Within HSE06, Ga2GeO5 (space group Pnnm) is found to have a ΔH_f of -1.87 eV atom⁻¹.